DFT results

GeN2Ti4 (Cmcm, No. 63), O interstitial (O(i)) / r²SCAN / single-atom oxygen binding energy in the host 2.79 eV / relaxation volume of one O interstitial 8.2 Å³ / change in total cell magnetisation on addition of one oxygen atom 0.00 Bohr magnetons
MoW2 (Fmmm, No. 69) / r²SCAN / density 16.22 g/cm3 / formation energy ΔEcp relative to the most competing phases 6 meV atom⁻¹ / cohesion energy 7.19 eV/atom / density of states at the Fermi level 0.42 per eV per atom
La2Mo2C3 (C2/m) / r²SCAN / formation energy from the elements -0.27 eV/atom
AsP3Sn2Zn2 (C2, No. 5), (10-1)-oriented surface / r²SCAN / specific surface energy 0.87 J m-2
Cr7O48Sb8ScSr16 (I4/m, No. 87) / r2SCAN+U / largest local moment 2.44 Bohr magnetons / magnetisation μ0M 0.04 T / energy change from FM to the most stable non-FM ordering -3 meV per magnetic atom
Se4TeZn5 (I-4, No. 82) / r²SCAN / formation energy from the elements -0.78 eV/atom
Ta3Re (Fm-3m), (331) surface / r²SCAN / specific surface energy 3.16 J m-2
potarite (PdHg) (P4/mmm) / r²SCAN / density 14.57 g/cm3 / formation energy ΔEcp relative to the most competing phases -24 meV atom⁻¹ / cohesion energy 2.51 eV/atom / density of states at the Fermi level 0.25 per eV per atom [experimental value: density 14.88 g/cm³ (potarite, measured on natural mineral)]
CuLu3O6 (P-1, No. 2), element: Cu / PBEsol+U+V / mean U_LR 12.18 eV / average intersite interaction V with the ligands from linear-response theory 1.18 eV / d-projected weight at the valence-band maximum (VBM) within PBEsol+U+V 0.00 %
CrPb23Sn8Te32 (Cm, No. 8) / r2SCAN+rVV10 / compression modulus 39 GPa
In2Mg2Te5 (P-3m1, No. 164) / r2SCAN+rVV10 / formation energy from the elements -0.68 eV/atom
Hf4RhCu (Cmmm), (131) surface / r2SCAN+rVV10 / vacuum work function 4.21 eV